DFT results

## CoO6SnY2 (space group Pmc2_1), element: Sn
r2SCAN, initial state alone results
mean initial-state Sn 3d5/2 core-level binding energy: 484.78 eV
span of 3d5/2 core-level energies over all tin sites without final-state effects: 0.01 eV